Computed values

formula & space group & method & volumetric mass density [g cm⁻³] & formation energy with respect to competing phases [meV atom⁻¹] & energy of cohesion [eV/atom] & density of states at the Fermi level [per eV per atom] \\
\hline
TiTe₅ & Cmcm & r²SCAN+rVV10 & 5.94 & 5 & 3.32 & 0.11 \\